First-principles data

With r²SCAN, we obtain for NaCl-type YS (remark: not checked against measurements) a squared Drude plasma energy of 47.5 eV². Calculations on the gas-phase dissociation BMe2(StBu)⁺ → BMe(StBu) + CH3⁺ with ωB97M-V//ωB97X-D3(BJ) (remark: not checked against measurements) yield an energy of dissociation at 0 K of 5.43 eV. With ωB97X-D3(BJ), we obtain for gaseous TeF4⁺ (doublet, cation of: tellurium tetrafluoride) a shortest Te–F bond length (central atom to ligand) of 1.801 Å, a longest Te(center)–F(ligand) distance of 1.867 Å, a smallest angle between two Te–F bonds at the same Te atom of 95 degrees and a widest F–Te–F angle of 163 degrees. Calculations on bis(ethylcyclopentadienyl)ruthenium adsorbed on a full inhibitor layer of aniline (bound by aniline + OH* → C6H6N* + H2O; 4.2 per nm²) on a-HfO2 (6.7 OH/nm²) (A = 1.19 nm², P = 10 Pa) with transition-state theory on HSE06-D3(BJ)//r²SCAN+rVV10 (remark: not checked against measurements; one patch of a glass that a learned potential made; with estimated vibrations) yield a log₁₀ of the equilibrium fractional surface coverage of the undissociated molecule at 250 °C, reactions excluded of -7.1. Calculations on the reactant complex of the gas-phase oxidative addition NbCp(CO)3 + HCl → NbHCpCl(CO)3 (singlet) with ωB97M-V//ωB97X-D3(BJ) (remark: not checked against measurements) yield a ΔH_298 with respect to the isolated reactants of -49.5 kJ mol⁻¹. Calculations on an O atom (bonded to 1 In and 3 Zn; 3.19 Å from the defect) at interstitial H (charge -1; as H on metal; nearest metals Zn at 1.6 Å, Zn at 1.7 Å, Zn at 2.7 Å, Zn at 2.8 Å and In at 2.8 Å) in a-InZnO (In:Zn = 1:5) with LAK on r²SCAN geometries (remark: such values missed their lab check; a learned potential made the glass; usually not the lowest form at this charge) yield a ¹⁷O C_Q of -1.07 MHz. Calculations on Co at the coincidence interface of Ru(0001) with O-terminated α-quartz SiO2(0001) (substituting on the most open Ru site, one solute atom per 0.82 nm², matched at 13:4 surface cells, rotated by 13.9°, SiO2 strained by -0.9% and -0.9%) with r²SCAN (remark: not checked against measurements; an idealized interface, with no sites tried inside the SiO2) yield a segregation energy relative to a substitutional site in bulk Ru (negative = favorable segregation) of -0.51 eV. With HSE, we obtain for the point defect Li_i in zinc-blende Ge0.5Si0.5 (space group F-43m, no. 216) (remark: a lower state may be missing; this method missed its lab check) a maximum stable charge state of 1 e and a lower end of the stable charge-state range of 0.00 e. With r²SCAN+rVV10, we obtain for adsorbed SiHCl3 on an isolated S-deficient MoS2 monolayer, one out of every 16 upper-face S atoms being absent (associative (non-dissociative) adsorption at 0.72 nm⁻²) a shortest adsorbate-surface Cl(ads)···S(surf) contact (non-bonded) of 3.71 Å, a largest change in Si-Cl bond length on adsorption of 0.004 Å and a largest change in Si-H bond length on adsorption of 0.000 Å. Calculations on AlBrI(ads) → AlI(ads) + Br(ads) on Al-terminated γ-TiAl(110) with harmonic transition-state theory on r²SCAN+rVV10//rev-vdW-DF2 (remark: the same calculation in rev-vdW-DF2 missed its lab check on barriers; the slab's lower magnetic state isn't used) yield a log₁₀ of the forward rate constant k_f (s⁻¹) at 200 °C of 8.8, a log₁₀ of the forward rate constant k_f (s⁻¹) at 300 °C of 9.4, a log₁₀ of the forward rate constant k_f (s⁻¹) at 400 °C of 9.9 and a log10 of the reverse rate constant in s⁻¹ at 300 °C, per site at unit coverages of 11.4. With transition-state theory on r²SCAN+rVV10, we obtain for tetrakis(dimethylamido)hafnium adsorbed on a full inhibitor layer of butylphosphonic acid (bound by BuPO3H2 + OH* → PC4H10O3* + H2O; 5.6 per nm²), less one molecule per cell, on native copper oxide modeled as Cu2O(100) with 5.6 bridging OH nm⁻² (A = 1.43 nm², P = 10 Pa) (remark: not checked against measurements; the reference layer relaxed to a lower form; with estimated vibrations) a log₁₀ of the equilibrium fractional surface coverage of the undissociated molecule at 250 °C, reactions excluded of -9.1. With CCSD(T)//ωB97X-D3(BJ), we obtain for the gas-phase electron-impact dissociative ionization e + SnCl2(C2H4) → SnCl2⁺ + C2H4 + 2e (remark: not checked against measurements) a thermodynamic energy threshold E_thr at 0 K of 10.31 eV. Calculations on the reaction O-H* + Zr(NMe2)4 → O-Zr(NMe2)3* + HNMe2 (Zr(NMe2)4 = tetrakis(dimethylamido)zirconium) at a full inhibitor layer of acetic acid (bound by AcOH + OH* → C2H3O2* + H2O; 4.5 per nm²), less one molecule per cell, on hydroxylated m-ZrO2(-111) with 4.5 × 10¹⁴ bridging OH/cm² (1.33 nm² supercell) with rev-vdW-DF2//r²SCAN+rVV10 (remark: not checked against measurements; an unconfirmed saddle) yield an apparent activation energy relative to the separated reactants of -0.81 eV, an activation barrier from the adsorbed state of 0.02 eV and an E_TS(inhibited) − E_TS(uninhibited), each at its best site of 1.19 eV. Calculations on the gas-phase dissociative ionization e⁻ + IrMeF2 → IrF2 + CH3⁺ + 2 e⁻ with B2GP-PLYP-D3(BJ)//ωB97X-D3(BJ) (remark: not checked against measurements) yield a thermodynamic energy threshold E_thr at 0 K of 12.30 eV. With scalar-relativistic Hartree-Fock, we obtain for an isolated pair of neutral Zn and Ir atoms (lowest electronic state found, head-on collision, by centre-of-mass energy) (remark: not checked against measurements) a r_min at 300 eV of 0.882 Å, a r_min at 1000 eV of 0.660 Å and a r_min at 3000 eV of 0.4873 Å. With r²SCAN+rVV10, we obtain for the removal of one surface atom as NF3(g) on TiN(100) from a bare start, with 1.4 N per nm² substituted, each by 3 F (0.71 nm² surface cell) (remark: not checked against measurements; an upper bound) an E_removal (easiest site found, any ligands from the surface) of 16.38 eV. Calculations on the reaction O-H* + HfCp2Me2 → O-Hf(C5H5)Me2* + CpH (HfCp2Me2 = bis(cyclopentadienyl)dimethylhafnium) on amorphous MoO3 with 4.1 OH per nm² (a model of molybdenum's native oxide) (1.46 nm² cell) with rev-vdW-DF2//r²SCAN+rVV10 (remark: not checked against measurements; one patch of a glass that a learned potential made) yield a ΔE, separated reactants → separated products of -0.66 eV. Calculations on (0001) cleavage through a layer of substitutional Cu on Co sites in Co (space group P63/mmc, no. 194) (4.78 Cu atoms/nm² (1 per 4 primitive surface cells), charge-neutral supercell, cleaved between atomic layers 1.98 Å apart) with RPBE on rescaled PBEsol geometries (remark: not checked against measurements) yield a change in work of separation per Cu solute atom vs. the undoped crystal, without surface relaxation of -0.37 eV, a peak tensile stress in unrelaxed cleavage, approximated by the stress at PBEsol's peak-stress opening of 27.5 GPa and a relative change in maximum cleavage stress compared with the pristine crystal, estimated at the PBEsol peak-stress separation of -5.0 %. Calculations on thermal atomic layer deposition of Al3Sc from ScI3, followed by AlI3 and then H2, on the mixed Al/Sc-terminated Al3Sc(111) surface (doses: 10 Pa for 2 s then 100 Pa for 10 s then 100 Pa for 10 s, with 5 s purges) with a mean-field microkinetic model on rev-vdW-DF2 (worse than guessing on published processes) (remark: this model missed its lab check; etching, with solid ScI3 favoured; that may be false, as this functional puts deposition too far uphill; growth may be false, as a reactant would probably just condense) yield a net Al GPC at 300 °C of -3.9 atoms/nm² and a net Sc GPC at 300 °C of -1.3 atoms/nm². With r²SCAN+rVV10, we obtain for the reaction SiH2Cl2(g) → SiH2Cl* + Cl* (dissociative adsorption) at the two atoms of one dimer (bare Si and bare Si) on otherwise H-covered Si(001)-2×1, with one P atom just under the site (2.36 nm² cell) a change in activation energy on including ZPE, with the adsorbed state as the initial state of -0.01 eV, a zero-point correction to E_TS, with the separated reactants as the zero of energy of 0.00 eV, a zero-point vibrational contribution to ΔE_ads in the pre-reaction state of 0.01 eV and a change in zero-point energy from the separated reactants to the product of 0.02 eV. With r²SCAN, we obtain for NbLiO3 (space group R3c, no. 161) (LiNbO3 structure, (0001) biaxial tension, equal in-plane strains, zero out-of-plane normal stress) (remark: not checked against measurements; in r2SCAN an instability sets in before the peak) a theoretical biaxial strength at the first true-stress peak of 11.9 GPa, a biaxial engineering strain at peak stress of 10 % and a σ_ideal/M_biaxial of 0.052. Calculations on the silyl-transfer reaction HfCl4 + SiHCl3 → Hf(SiCl3)Cl3 + HCl in the gas phase with ωB97X-D3(BJ) yield a length of the newly formed Hf–Si bond in the first product of 2.65 Å, a Mayer bond index for the Hf-Si bond formed in the first product of 0.76, a q_Hf (Hirshfeld, product 1) of 0.53 e, a d(H–Cl) of the new bond in the second product of 1.28 Å and a Mayer bond order of the new H-Cl bond in the second product of 0.99. Calculations on the reaction Hf(NEtMe)4 → C12H31HfN4* + H* (by C-H scission; Hf(NEtMe)4 = tetrakis(ethylmethylamido)hafnium) at a full inhibitor layer of 3-hexyne (bound by hexyne → C6H9* + ½ H2; 2.7 per nm²) on bare Cu(111) (1.48 nm² cell, gas at 10 Pa) with transition-state theory on rev-vdW-DF2//r²SCAN+rVV10 (remark: not checked against measurements; a product has no bond to the surface, and might desorb; an unconfirmed saddle; the inhibitors move aside, over an unknown barrier; with estimated vibrations) yield a decadic logarithm of the reverse reaction rate constant, k in s⁻¹, at 250 °C of 11.1. With r²SCAN+rVV10, we obtain for a wurtzite AlN(0001) thin film sandwiched between TiN(110) electrodes under short-circuit conditions (8 cation planes thick, rock-salt TiN strained to fit the film, abrupt single-domain model, at the interface that the polarization points away from) (remark: not checked against measurements; the electrode is strained by up to 6.0%) a film–electrode spacing, measured from the outermost cations to the first electrode plane of 2.63 Å, an electrode rumpling (first atomic layer) of 0.43 Å, an areal charge density σ of the nearer electrode half from Bader analysis of 4.09 e/nm², an average net Bader charge of the outermost N in the film of -2.20 e and a signed distance from the film's outermost cation plane to its outermost nitrogen atom (outward positive) of 0.80 Å. With TASK, we obtain for oxygen vacancy near the Al2O3/Al0.25Ga0.75N(0001) interface (depth 1.7 Å in a-Al2O3 from interface 2 with the N face (000-1) of Al0.25Ga0.75N, site with 3 Al neighbours) (remark: one site in one model; the defect moves or rebonds away from this site; a lower structure may be missing; the same calculation in HSE06 missed its lab check) an effective U for charge state +1 of -1.61 eV. Calculations on the gas-phase dissociation Y(SH)3⁺ → Y(SH)2⁺ + SH with ωB97M-V//ωB97X-D3(BJ) (remark: not checked against measurements) yield an energy of dissociation at 0 K of 1.50 eV. With r²SCAN, we obtain for a Ga atom (neighbours O at 1.83, 1.88, 1.91, 1.92 and 2.09 Å; nearest metal Ga at 2.80 Å; 4.61 Å from the defect) at an O vacancy (charge +1; the missing O was bonded to 3 Ga; nearest metals Ga at 1.9 Å, Ga at 2.3 Å, Ga at 2.5 Å, Ga at 2.7 Å and Ga at 2.9 Å) in amorphous Ga2O3 (remark: a learned potential made the glass; the structure isn't a minimum in HSE06; this form is never the stable one in HSE06) a l = 0 component of the spin population in the atom's PAW augmentation sphere of 0.006 electrons, a p contribution to the atom's net spin in its projector augmented-wave (PAW) sphere of 0.006 electrons and a d component of the site-projected spin magnetisation (PAW sphere) of 0.001 electrons. Calculations on the etch step (*O)2Si(CH3)2 + HCl(g) → (*O)2SiCl(CH3) + CH4(g) (HCl replacing CH3) on amorphous SiO2 with a surface Si-CH3 density of 4.1 nm⁻² (reacting Si: initial d(Si-O) = 1.64, 1.65 Å, d(Si-C) = 1.84, 1.85 Å, 1.84 Å bond broken, 1.45 nm² supercell) with transition-state theory on HSE06-D3(BJ)//r²SCAN+rVV10 with a ωB97M-V cluster correction (remark: r2SCAN+rVV10 missed its lab check on barriers; may include the release of crowding strain; one patch of a glass that a learned potential made; one site of one small amorphous model) yield a common logarithm of the rate in s⁻¹ per empty site for crossing the barrier from the gas at 1 Torr and 25 °C of -26.4, a common logarithm of the rate in s⁻¹ per empty site for crossing the barrier from the gas at 1 Torr and 250 °C of -14.1, a common logarithm of the rate in s⁻¹ per empty site for crossing the barrier from the gas at 1 Torr and 600 °C of -7.4, a log10 of the elementary-step rate constant in s⁻¹ from the adsorbed state at T = 25 °C of -21.8, a log10 of the elementary-step rate constant in s⁻¹ from the adsorbed state at T = 250 °C of -7.6 and a log10 of the elementary-step rate constant in s⁻¹ from the adsorbed state at T = 600 °C of -0.1. Calculations on the gas-phase dissociative electron attachment e⁻ + WH2F → WHF + H⁻ with r²SCAN-D4//ωB97X-D3(BJ) (remark: not checked against measurements) yield a thermodynamic energy threshold E_thr at 0 K of 2.34 eV. Calculations on an In atom (with a share of the trapped electrons; neighbours O at 2.15, 2.17, 2.24 and 2.28 Å; nearest metal In at 3.05 Å; 2.03 Å from the defect) at an O vacancy (charge 0; the missing O was bonded to 4 In; nearest metals In at 2.0 Å, In at 2.0 Å, In at 2.5 Å, In at 3.0 Å and Zn at 3.4 Å) in a-InGaZnO (In:Ga:Zn = 10:1:1) with r²SCAN ΔSCF (remark: not checked against measurements; a learned potential made the glass; it may ionize in a larger cell) yield an In 3d core-level binding energy shift relative to the In average in the defect-free film of -0.52 eV. Calculations on Ta(CH3OH)(CH3O)2(NH2) adsorbed on (10-11)-oriented ε-TaN terminated by nitrogen atoms with r²SCAN+rVV10//rev-vdW-DF2 (remark: the same calculation in rev-vdW-DF2 missed its lab check) yield a formation energy relative to Ta(s), CH4(g), H2O(g), NH3(g) and H2(g) of -2.55 eV. Calculations on the reaction Ru(CH2CHCHCH2)(PhEt)* + O* → Ru(CH2CHCCH2)(PhEt)* + OH* on Ru(10-15) (PhEt: ethylbenzene) with harmonic transition-state theory on r²SCAN+rVV10//rev-vdW-DF2 (remark: the same calculation in rev-vdW-DF2 missed its lab check on barriers) yield a base-10 logarithm of the per-site forward rate constant in s⁻¹ at 200 °C and unit coverages of -10.2, a base-10 logarithm of the per-site forward rate constant in s⁻¹ at 300 °C and unit coverages of -6.3, a base-10 logarithm of the per-site forward rate constant in s⁻¹ at 400 °C and unit coverages of -3.5 and a log10 of the reverse rate constant in s⁻¹ at 300 °C, per site at unit coverages of -15.9.